Calculated properties

crystal & space group & case & functional & remark & W–O distance (5th nearest O atom) [Å] & k_stretch(W–O) for the 5th nearest O [eV/Å²] & W–O distance (6th nearest O atom) [Å] & k_stretch(W–O) for the 6th nearest O [eV/Å²] \\
\hline
IGZO (ZnInGaO4) & R3m & W_In, ordered model, q = +2, S = 1/2 & hybrid DFT (HSE06) & its small supercell probably lowers the symmetry & 2.03 & 6.0 & 2.04 & 5.4 \\